Simulation summary

When a cubic SrTiO3(100)/cubic Ge(100) heterostructure is calculated with r2SCAN+rVV10 with dielectric-dependent hybrid r2SCAN band edges (remark: this method missed its lab check), the VBO (film relative to the substrate) is -3.31 eV and the CBO (film relative to the substrate) is -0.21 eV. We ran r2SCAN+rVV10 on the AgMg(110)–B-terminated MgB2(10−14) (aluminium diboride type) interface and found that its work of separation is 1.63 J/m², its work of adhesion (capped at twice the metal surface energy) is 1.63 J/m², its Young–Dupré contact angle is 61 ° and its vertical distance across the interface is 1.34 Å.